Calculated properties

A neutral zinc vacancy (site 1 of 4) in ordered Zr$_{0.25}$Ti$_{0.75}$Zn$_2$ in P3m1 (36-atom cell) was studied in DFT-r2SCAN, where its density of states within about 0.4 eV of the Fermi level equals 0.469 states/eV per atom, its spin polarisation near the Fermi level equals -3.82 %, its net spin moment of the cell equals 16.75 μB and its largest spin moment on one atom equals 1.404 μB.
The (100) surface of ruthenium silicide (Ru$_2$Si) in C2/m (4.9 Å film) was studied in DFT-r2SCAN, where its surface energy equals 2.8 J/m2.
The (10$\bar{1}$0) surface of niobium titanium carbide (NbTi$_2$C$_3$) in P$\bar{3}$m1 (5.3 Å film) was studied in HSE12, where its density of states within about 0.2 eV of the Fermi level equals 0.157 states/eV per atom.
Within DFT (LDA), a neutral selenium vacancy (site 1 of 2) in cesium rhodium selenide (CsRhSe$_2$) in R3m (28-atom cell, from the pure elements) (remark: doubtful: it includes the strain energy of another functional's geometry) is found to have a formation energy of 3.0 eV.
A neutral nitrogen interstitial in Ba$_5$TaN$_4$F$_2$ in Amm2 (36-atom cell) was studied in DFT-PBEsol, where its density of states within about 0.4 eV of the Fermi level equals 0.001 states/eV per atom.
Within PET-OMat-S (machine-learned potential), a neutral indium antisite on the aluminum site in ordered In$_{0.6}$Al$_{0.4}$N in R$\bar{3}$m (70-atom cell, from the pure elements) is found to have a formation energy of 2.9 eV.
Ti4TlIn3Sn4 in Cm was studied in DFT-r2SCAN, where its mean distance from In to its 12 nearest neighbours equals 3.150 Å and its mean distance from Tl to its 12 nearest neighbours equals 3.153 Å.
Within DFT-HSE06, the (100) surface of thallium manganese tin telluride (Tl$_2$MnSnTe$_4$) in I$\bar{4}$2m (4.2 Å film) (remark: not the ground state) is found to have a magnetic moment of 0.6 μB/atom.